Computed values

An O atom (bonded to 2 In, 1 Ga and 1 Zn; 2.89 Å from the defect) at an O vacancy holding one H (charge +1; as H on metal; the missing O was bonded to 3 In; nearest metals In at 2.0 Å, In at 2.1 Å, In at 2.3 Å, Zn at 3.1 Å and In at 3.1 Å) in a-InGaZnO4 was studied in HSE06 on r²SCAN geometries (remark: such values missed their lab check; a learned potential made the glass), where its ¹⁷O NMR quadrupolar coupling parameter C_Q equals 2.23 MHz.